Simulation summary

At the r2SCAN+rVV10 level, Cu(111) on Mg-ended KMgF3(001) (cubic perovskite structure) (remark: this method failed a lab check: a work of adhesion's change between two substrates) shows a work of separation of 0.490 J m-2, a min(W_sep, 2γ_metal) of 0.489 J m-2 and a contact angle of 137 °.

At the r2SCAN+rVV10 level, rhombohedral zinc metagermanate (0001)/tetragonal zirconia(001) shows a work of separation of 0.717 J m-2, a closest atomic contact across the interface of 1.98 Å and an interface dipole barrier of -0.0209 eV.